First-principles data

formula  space group  system  functional  remark  result
SrO2  Immm  -2% uniaxial strain along [100]  HSE06 hybrid DFT  -  distance from O to its farthest first-shell neighbor 1.477 Å; average transverse strain 0.751 %
FeNi7  Fm-3m  -  r2SCAN meta-GGA  -  minimum optical phonon frequency ω_min at the Γ point (imaginary modes negative) 149.8 cm^-1
RhAl3  Pm-3n  -  SOGGA11  -  minimum optical phonon frequency ω_min at the Γ point (imaginary modes negative) 92.59 cm^-1
Zr2Mo2C3  R-3m  -  MS-B86bl  -  D(E) averaged from about 0.2 eV below to about 0.2 eV above EF 0.377 states/eV per atom
SbP3S2Se4  Cm  -  rVV10  -  maximum zone-centre vibrational frequency of the computational cell 444.9 cm^-1
Ca2Os2Ge2C  C2/m  +3.6% shear, axes [010] and [001]  HISS  -  D(E) averaged from about 0.2 eV below to about 0.2 eV above EF 0.243 states/eV per atom; strain-induced change in total energy 4.318 meV/atom; shear stress component 2.149 GPa
MgCd2Zn3Te6  Cm  -  r2SCAN meta-GGA  -  formation enthalpy -0.63 eV per atom
Y2TeSe  R3m  uniaxial strain ε = +0.75% along [11-20]  r2SCAN meta-GGA  -  calculated energy gap 0.00 eV
CdMgZnSSe2  Cc  -  PET-MAD-S 1.6+D3(BJ) (machine-learned potential)  -  VRH shear modulus G 20.82 GPa; polycrystalline Young's modulus (Hill) 55.81 GPa; maximum zone-centre vibrational frequency of the computational cell 349.8 cm^-1; energy relative to the composition-weighted average of CdZn2SSe2 and CdMg2SSe2 in their Imm2 forms 5.084 meV/atom; ν (Hill average) 0.340; longitudinal sound speed in the polycrystalline material 4.381 km s⁻¹
Ba2Te2SeS  P1  biaxially strained by +1.2% in the (001) plane  PET-OMat-S (machine-learned potential)  without LO-TO splitting  highest optical phonon frequency at Γ 297 cm^-1
TiZn2Si  P4/mmm  -  r2SCAN meta-GGA  -  a-axis length 3.758 Å; c-axis lattice parameter 3.971 Å; crystallographic density Dx 6.121 g/cc; average nearest-neighbour interatomic distance 2.657 Å; d_min(Si–first shell) 2.657 Å; distance from Si to its farthest first-shell neighbor 2.734 Å
Mo2IrCu  Fmmm  -  r2SCAN meta-GGA  -  mean atomic volume 14.2 Å³ per atom